When antiperovskite Ca3BiN (space group Pm-3m) is calculated with revTPSS, the calculated band gap is 0.4 eV. When cubic thallium calcium chloride (space group Pm-3m) is calculated with DFT (PBE), the calculated band gap is 4.0 eV.